DFT results

When HfPd$_{2}$Zn (P6$_{3}$/mmc) is calculated with GAM, the density of states within about 0.2 eV of the Fermi level is 0.596 states/eV per atom.
When Pt3Ni2Au (P4/mmm) (at 5 GPa) is calculated with HSE, the density of states within about 0.2 eV of the Fermi level is 0.357 states/eV per atom, the spin polarisation near the Fermi level is -27.64 % and the largest spin moment on one atom is 1.302 μB.
When Hf$_{2}$MoRu (P4/mmm) is calculated with DFT-LDA, the density of states within about 0.2 eV of the Fermi level is 0.920 states/eV per atom and the mean Fermi velocity is 4.837 10⁵ m/s.
When ScPtZn (Cmcm) is calculated with HSE, the density of states within about 0.2 eV of the Fermi level is 0.392 states/eV per atom.
When MgLa4Zn (P4/mmm) is calculated with WC, the density of states within about 0.2 eV of the Fermi level is 1.393 states/eV per atom.
We ran HSE on NbVFe (Imma) and found that its density of states within about 0.2 eV of the Fermi level is 0.485 states/eV per atom.
We ran HSE on MgRh$_{5}$ (P$\bar{6}$2m) (+2% biaxial strain in the (0001) plane, other dimensions held) and found that its density of states within about 0.2 eV of the Fermi level is 0.669 states/eV per atom, its energy relative to the unstrained cell is 16.59 meV/atom and its mean in-plane stress, positive in tension is 8.991 GPa.
When TaNb$_{2}$N$_{3}$ (P4/mmm) is calculated with r²SCAN, the density of states within about 0.2 eV of the Fermi level is 0.723 states/eV per atom.
When La$_{3}$CSb (Pm$\bar{3}$m) is calculated with r2SCAN+D3(BJ), the density of states within about 0.2 eV of the Fermi level is 0.701 states/eV per atom.
When AgAu5In2 (I4/mmm) is calculated with DFT-LDA, the density of states within about 0.2 eV of the Fermi level is 0.311 states/eV per atom.
When Ga$_{2}$AlPSb$_{2}$ (P3m1) (-2% biaxial strain in the (10-10) plane) is calculated with GGA-PBEsol, the density of states within about 0.2 eV of the Fermi level is 0.042 states/eV per atom, the energy relative to the unstrained cell is 7.882 meV/atom and the mean in-plane stress, positive in tension is -2.517 GPa.
We ran r²SCAN on IrCuZnGa (I$\bar{4}$m2) and found that its density of states within about 0.2 eV of the Fermi level is 0.292 states/eV per atom and its mean Fermi velocity is 7.631 10⁵ m/s.
When CuZnGe (F-43m) is calculated with HSE, the density of states within about 0.2 eV of the Fermi level is 0.258 states/eV per atom, the mean Fermi velocity is 12.86 10⁵ m/s, the shear modulus (Hill average) is 28.69 GPa, the Young's modulus (Hill average) is 77.61 GPa, the elastic constant C11 is 111.8 GPa and the elastic constant C12 is 75.50 GPa.
When ScAuAg (I4mm) (+2% uniaxial strain along [110]) is calculated with HSE12s, the density of states within about 0.2 eV of the Fermi level is 0.297 states/eV per atom, the mean Fermi velocity is 6.634 10⁵ m/s, the energy relative to the unstrained cell is 4.368 meV/atom and the uniaxial stress, positive in tension is 3.634 GPa.
We ran GGA-PBEsol on HfMo$_{2}$CN$_{2}$ (I4mm) and found that its density of states within about 0.2 eV of the Fermi level is 0.415 states/eV per atom, its Drude plasma energy (mean over directions) is 5.721 eV, its Drude plasma energy (in the basal plane) is 6.928 eV, its Drude plasma energy (along c) is 1.483 eV, its resistivity times mean free path, ρλ (mean over directions) is 8.641 10⁻¹⁶ Ω m² and its resistivity times mean free path, ρλ (in the basal plane) is 5.931 10⁻¹⁶ Ω m².
We ran WC on Co$_{2}$RuSn (Fm$\bar{3}$m) and found that its density of states within about 0.2 eV of the Fermi level is 1.340 states/eV per atom, its mean Fermi velocity is 2.307 10⁵ m/s, its spin polarisation near the Fermi level is -62.10 % and its largest spin moment on one atom is 1.450 μB.
We ran r²SCAN on AuCuZn (P3m1) and found that its density of states within about 0.2 eV of the Fermi level is 0.270 states/eV per atom, its mean Fermi velocity is 11.54 10⁵ m/s, its Drude plasma energy (mean over directions) is 8.444 eV, its Drude plasma energy (in the basal plane) is 8.693 eV, its Drude plasma energy (along c) is 7.921 eV and its resistivity times mean free path, ρλ (mean over directions) is 8.456 10⁻¹⁶ Ω m².
We ran SG4 on YAlSi (P-62m) and found that its density of states within about 0.2 eV of the Fermi level is 0.315 states/eV per atom.
We ran MS2 on NiSnP (F$\bar{4}$3m) and found that its density of states within about 0.2 eV of the Fermi level is 0.624 states/eV per atom and its mean Fermi velocity is 5.207 10⁵ m/s.
When LaHfPd2Ga2 (P-3m1) is calculated with HSE, the density of states within about 0.2 eV of the Fermi level is 0.618 states/eV per atom.
We ran PBEsol+SOC on hcp Rh (P6$_{3}$/mmc) (at 4 GPa) and found that its density of states within about 0.2 eV of the Fermi level is 1.626 states/eV per atom.
When 2H-VS$_{2}$ (P6$_{3}$/mmc) is calculated with DFT-LDA, the density of states within about 0.2 eV of the Fermi level is 1.032 states/eV per atom, the largest spin moment on one atom is 0.000 μB and the spin polarisation near the Fermi level is -7.21 %.
We ran DFT-LDA on ordered Sn$_{0.6}$Si$_{0.4}$ (Imm2) and found that its density of states within about 0.2 eV of the Fermi level is 0.073 states/eV per atom.
We ran GGA-PBEsol on Hf$_{6}$Ga$_{2}$C (P4/mmm) and found that its density of states within about 0.2 eV of the Fermi level is 0.751 states/eV per atom, its shear modulus (Hill average) is 71.70 GPa, its Young's modulus (Hill average) is 182.5 GPa, its elastic constant C11 is 247.3 GPa, its elastic constant C12 is 76.77 GPa and its elastic constant C13 is 92.25 GPa.